Simulation summary

r2SCAN molecular dynamics predicts that the recoil ejection of Mo from the surface of clean Mo(100) surface (single trajectory, 6.766 eV recoil of the topmost Mo atom along the outward surface normal, 9 Mo–Mo bonds to the substrate, cell area 0.79 nm², T = 0 K) has an outward z-displacement of Mo at time 15.36 fs of 0.55 Å, an outward z-displacement of Mo at time 32.39 fs of 1.08 Å, an outward z-displacement of Mo at time 48.56 fs of 1.52 Å, an outward z-displacement of Mo at time 71.17 fs of 2.05 Å, an outward z-displacement of Mo at time 98.31 fs of 2.58 Å and an outward z-displacement of Mo at time 125.39 fs of 3.02 Å.